DFT results

| compound | symmetry | case | theory | minimum interatomic distance r_min for Nb-Nb pairs [Å] | d_min(Nb–Ta) [Å] | minimum interatomic distance r_min for Ta-Ta pairs [Å] |
|---|---|---|---|---|---|---|
| cubic Ta | Im-3m | niobium atoms randomly occupying tantalum lattice sites, 6.0 for every 100 atomic sites of the perfect crystal | PBEsol | 2.82 | 2.81 | 2.80 |